Simulation summary

With DFT (r2SCAN), we obtain for Ta$_{3}$CoB$_{2}$ (space group No. 38) a ρ$_{calc}$ of 13.87 g/cc, a signed distance to the hull of all other phases (positive above) of 73 meV atom⁻¹, an E$_{coh}$ per atom of 7.41 eV/atom and a Fermi-level density of states of 0.32 per eV per atom. With BEEF-vdW, we obtain for potassium auride (space group No. 194) a magnetic moment of 0.00 Bohr magnetons per atom.